{"formula": "AgPdScY", "sg": "Amm2", "xc": "PET-OMat-S (machine-learned potential)", "formation energy [eV per atom]": -0.6}